Computed values

## TiNbAl(11-20) surface (P63/mmc, hexagonal), t_film = 9.2 Å
WC results
E_vac − E_F: 4.5 eV

## Fe5Co4Pd(110) surface (P4/m, tetragonal), t_film = 9.0 Å
r²SCAN results
E_vac − E_F: 4.0 eV

## ScAuZnIn(110) surface (F-43m, cubic), t_film = 11.7 Å
HISS+SOC results
E_vac − E_F: 4.3 eV

## Sr2IrAuIn4(010) surface (Amm2, orthorhombic), t_film = 9.0 Å
HSE results
E_vac − E_F: 3.5 eV

## CoNi3Cu2 (Pmn21), (100) surface, 3.7 Å film
r²SCAN results
E_vac − E_F: 4.4 eV

## ordered MnP0.5As0.5(100) surface (Pmn21, orthorhombic), t_film = 9.7 Å
GGA-PBEsol results
E_vac − E_F: 4.6 eV

## Mg5Cu, (10-10) surface slab, ~9 Å thick ({11-20} of the parent hexagonal lattice)
PBEsol+D3(BJ) results
E_vac − E_F: 3.5 eV

## Pd4Au3Sn (I4/mmm), (100) surface, 4.2 Å film
HSE results
E_vac − E_F: 4.8 eV

## SrCa2MgAu4 (R-3m), (10-10) surface, 5.7 Å film
r2SCAN+D3(BJ)-ATM results
E_vac − E_F: 3.0 eV

## Sc2Pd2Ga (Immm), (001) surface, 11.5 Å film
optB88-vdW results
E_vac − E_F: 2.9 eV

## Ti3PdAl2(100) surface (Cmmm, orthorhombic), t_film = 5.7 Å
r²SCAN results
E_vac − E_F: 3.9 eV

## SrMg5In2(010) surface (Immm, orthorhombic), t_film = 13.0 Å
TM results
E_vac − E_F: 3.5 eV